DFT results

Calculations on MoC-gated 1.8 nm HfO₂ on 0.4 nm SiO₂ IL (Al ×2 in cap plane, N ×2 in O plane) with PBEsol interface lineup with HSE06 oxide band edges yield an effective work function of 4.60 eV.

Calculations on TiN-gated 1.8 nm HfO₂ on 0.7 nm SiO₂ IL (Ti ×1 in cap plane, N ×2 in O plane) with PBEsol interface line-up with HSE06 oxide band edges yield an effective work function of 4.16 eV.

Calculations on HfN-gated 2.5 nm HfO₂ on 0.4 nm SiO₂ IL (Al ×2 in cap plane, N ×2 in O plane) with PBEsol interface line-up with HSE06 oxide band edges yield an effective work function of 5.12 eV.